The reaction OH* + EtSH → SEt* + H2O (EtSH = ethanethiol) on amorphous SiO2 surface with an OH density of 4.1 nm⁻² (1.45 nm² cell, gas at 10 Pa) was studied in transition-state theory on rev-vdW-DF2//r2SCAN+rVV10 (remark: this method missed its lab check on sticking probabilities; one patch of a glass that a learned potential made; the slab has a lower form), where its Arrhenius activation energy for reaction from the adsorbed state (250 °C) equals 1.76 eV, its log10 k_fwd (k_fwd in s⁻¹, adsorbed reactant) at 250 °C equals -5.5, its log10 of the backward rate constant (s⁻¹) at 250 °C equals 7.3 and its log10 of the reactive sticking probability at 250 °C equals -15.1.

The reaction [C5H6O2]H* + Ti(NMe2)4 → [C5H6O2]Ti(NMe2)3* + HNMe2 (Ti(NMe2)4 = tetrakis(dimethylamido)titanium) at a full inhibitor layer of acetylacetone (enol) (bound by Hacac → C5H7O2* + ½ H2; 2.5 per nm²) on clean Ru(0001) surface (1.57 nm² cell, gas at 10 Pa) was studied in transition-state theory on optB88-vdW//r2SCAN+rVV10 (remark: not checked against measurements; with estimated vibrations), where its Arrhenius activation energy for reaction from the adsorbed state (250 °C) equals 0.50 eV, its log10 k_fwd (k_fwd in s⁻¹, adsorbed reactant) at 250 °C equals 3.3, its log10 of the backward rate constant (s⁻¹) at 250 °C equals 6.3 and its log10 of the reactive sticking probability at 250 °C equals -5.9.

The reaction [C4H9O3P]H* + MoCl5 → [C4H9O3P]MoCl4* + HCl at a full inhibitor layer of butylphosphonic acid (bound by BuPO3H2 + OH* → PC4H10O3* + H2O; 5.4 per nm²), less one molecule per cell, on amorphous Al2O3 surface with an OH density of 7.2 nm⁻² (1.11 nm² cell, gas at 10 Pa) was studied in transition-state theory on rev-vdW-DF2//r2SCAN+rVV10 (remark: not checked against measurements; from a constrained structure, not a true saddle; one patch of a glass that a learned potential made; the reference layer relaxed to a lower form; the slab has a lower form; the true top may be higher; with estimated vibrations), where its Arrhenius activation energy for reaction from the adsorbed state (400 °C) equals 0.62 eV, its log10 k_fwd (k_fwd in s⁻¹, adsorbed reactant) at 400 °C equals 8.5 and its log10 of the reactive sticking probability at 400 °C equals -2.6.

The reaction Mo(CO)5* + H2 → Mo(CO)5(H2) (which leaves the surface) on hydroxylated monoclinic ZrO2(-111), with 4.5 bridging OH per nm², carrying the product of Mo(CO)6 → Mo(CO)5* + CO (1.33 nm² cell, gas at 10 Pa) was studied in transition-state theory on ωB97M-V//r2SCAN+rVV10 (remark: not checked against measurements), where its Arrhenius activation energy for reaction from the adsorbed state (250 °C) equals 0.96 eV, its log10 k_fwd (k_fwd in s⁻¹, adsorbed reactant) at 250 °C equals 3.3, its log10 of the backward rate constant (s⁻¹) at 250 °C equals 9.4, its kB T² d ln k_des/dT for the gaseous product at 250 °C equals 0.60 eV, its common logarithm of k_des in s⁻¹ for the volatile product at 250 °C equals 12.4 and its log10 of the reactive sticking probability at 250 °C equals -9.6.

Within transition-state theory on HSE06-D3(BJ)//r2SCAN+rVV10, the reaction N-H* + MoCl5 → N-MoCl4* + HCl at a full inhibitor layer of CF3C2H4SH (bound by CF3C2H4SH + NH2* → C3H4SF3* + NH3; 3.4 per nm²), less one molecule per cell, on a-Si3N4 with an areal density of 4.3 per nm² for NH2 and 4.3 per nm² for NH (1.16 nm² cell, gas at 10 Pa) (remark: not checked against measurements; from a constrained structure, not a true saddle; its edge-sharing tetrahedra may be unusually reactive; one patch of a glass that a learned potential made; the reference layer relaxed to a lower form; the slab has a lower form; with estimated vibrations) is found to have an Arrhenius activation energy for reaction from the adsorbed state (400 °C) of 0.84 eV, a log10 k_fwd (k_fwd in s⁻¹, adsorbed reactant) at 400 °C of 6.2 and a log10 of the reactive sticking probability at 400 °C of -4.0.

The reaction SiH2I2 → SiHI2* + H* at a full inhibitor layer of aniline (bound by aniline → C6H6N* + ½ H2; 5.4 per nm²), less one molecule per cell, on clean Cu(111) surface (1.48 nm² cell, gas at 10 Pa) was studied in transition-state theory on rev-vdW-DF2//r2SCAN+rVV10 (remark: not checked against measurements; from a constrained structure, not a true saddle; the top may be a constrained point on the way into the layer; with estimated vibrations), where its Arrhenius activation energy for reaction from the adsorbed state (400 °C) equals 0.72 eV, its log10 k_fwd (k_fwd in s⁻¹, adsorbed reactant) at 400 °C equals 6.8, its log10 of the backward rate constant (s⁻¹) at 400 °C equals 7.1 and its log10 of the reactive sticking probability at 400 °C equals -8.5.

The reaction GaMe3 → GaMe2* + Me* (GaMe3 = trimethylgallium) on pristine TiN(100) (1.16 nm² cell, gas at 10 Pa) was studied in transition-state theory on r2SCAN+rVV10 (remark: this method missed its lab check on sticking probabilities; the saddle may be that of another motion; with estimated vibrations), where its Arrhenius activation energy for reaction from the adsorbed state (250 °C) equals 1.36 eV, its log10(A / s⁻¹) for the reaction from the adsorbed state at 250 °C equals 13.4, its log10 k_fwd (k_fwd in s⁻¹, adsorbed reactant) at 250 °C equals 0.3, its log10 of the backward rate constant (s⁻¹) at 250 °C equals 5.9 and its log10 of the forward rate per site in s⁻¹ at 250 °C, ignoring the reverse reaction equals -0.2.

The reaction Hf(NMe2)4 → C8H23HfN4* + H* (by C-H scission; Hf(NMe2)4 = tetrakis(dimethylamido)hafnium) at a full inhibitor layer of hexafluoroacetylacetone (enol) (bound by Hhfac → C5HO2F6* + ½ H2; 2.0 per nm²), less one molecule per cell, on clean W(110) surface (1.48 nm² cell, gas at 10 Pa) was studied in transition-state theory on r2SCAN+rVV10 (remark: not checked against measurements; with estimated vibrations), where its Arrhenius activation energy for reaction from the adsorbed state (250 °C) equals 0.32 eV, its log10(A / s⁻¹) for the reaction from the adsorbed state at 250 °C equals 13.1, its log10 k_fwd (k_fwd in s⁻¹, adsorbed reactant) at 250 °C equals 10.1, its log10 of the backward rate constant (s⁻¹) at 250 °C equals -4.2 and its log10 of the reactive sticking probability at 250 °C equals 0.0.

Within transition-state theory on HSE06-D3(BJ)//r2SCAN+rVV10, the reaction [C4H9S]* + HfCp2Me2 → Me* + [C4H9S]Hf(C5H5)2Me (HfCp2Me2 = bis(cyclopentadienyl)dimethylhafnium) at a full inhibitor layer of butanethiol (bound by BuSH + OH* → C4H9S* + H2O; 3.3 per nm²) on amorphous HfO2 with 6.7 OH per nm² (1.19 nm² cell, gas at 10 Pa) (remark: not checked against measurements; an unconfirmed saddle; one patch of a glass that a learned potential made; with estimated vibrations) is found to have an Arrhenius activation energy for reaction from the adsorbed state (250 °C) of 1.25 eV, a log10 k_fwd (k_fwd in s⁻¹, adsorbed reactant) at 250 °C of -0.9, a log10 of the backward rate constant (s⁻¹) at 250 °C of 10.6 and a log10 of the reactive sticking probability at 250 °C of -12.5.

The reaction O-H* + HfCl4 → O-HfCl3* + HCl at a full inhibitor layer of acetylacetone (enol) (bound by Hacac + OH* → C5H7O2* + H2O; 2.0 per nm²), less one molecule per cell, on amorphous TiO2 with 4.1 OH per nm² (1.46 nm² cell, gas at 10 Pa) was studied in transition-state theory on r2SCAN+rVV10 (remark: not checked against measurements; one patch of a glass that a learned potential made; with estimated vibrations), where its Arrhenius activation energy for reaction from the adsorbed state (250 °C) equals 0.76 eV, its log10(A / s⁻¹) for the reaction from the adsorbed state at 250 °C equals 13.1, its log10 k_fwd (k_fwd in s⁻¹, adsorbed reactant) at 250 °C equals 5.7, its log10 of the backward rate constant (s⁻¹) at 250 °C equals 7.5, its kB T² d ln k_des/dT for the gaseous product at 250 °C equals 0.41 eV and its log10 of the pre-exponential factor for product desorption in s⁻¹ at 250 °C equals 15.8.